Calculated properties

Hf substituting for Sr (next to 8 Ag and 4 Zn) in Sr2Ag3Zn [Fmmm] (1 in 12) was studied in HSE06, where its DOS near EF (about ±0.4 eV) equals 0.495 states/eV per atom.
Li substituting for Pd in Mg-Pt-Pd compound Mg3PtPd2 [P4/mmm, no. 123] (25% Li) was studied in r2SCAN, where its lattice parameter a equals 3.146 Å, its unit-cell parameter c equals 9.661 Å, its doped-site bond distance d_avg, averaged over the 12 nearest neighbours equals 2.908 Å and its atomic volume change ΔΩ/Ω0 equals 2.332 %.